Calculated properties

- α-cristobalite SiO2(101) with 4.9 single silanols per nm², band of the torsion of OH bonded to Si (one mode per cell) at the reacting site before the step Hf-O-H* + SiH(NMe2)3 → Hf-O-SiH(NMe2)2* + HNMe2 (earlier: HfCl4 binds at O-H and loses Cl as HCl, then H2O replaces the grafted group's Cl with OH, releasing HCl (three times)), 1.6 nm² cell: r²SCAN+rVV10 (remark: not checked against measurements) infrared intensity (per cell, field normal to the surface) 24 km/mol